Compound & Symmetry & Functional & Result \\
\hline
LiNpBe₂H₈ & P-3m1 & r2SCAN meta-GGA & μ0M 0.40 T \\
La₃Ge₂ & P4/mbm & r2SCAN meta-GGA & μ0M 0.064 T; spin polarization P at the Fermi energy 27 % \\